Simulation summary

Within PBE+U, V2CoP2O10 (#14) is found to have a V/N of 11.8 Å3/atom.
CuAu-type NiPt (under 16 GPa) was studied in AM05, where its V/N equals 12.0 Å3/atom.
ordered Sr0.5Ca0.5RuO3 (#44) (uniaxial strain ε = +1% along [100]) was studied in DFT-PBEsol, where its V/N equals 11.7 Å3/atom.
Hf3SiO4 (#44) was studied in DFT-PBEsol, where its V/N equals 12.1 Å3/atom.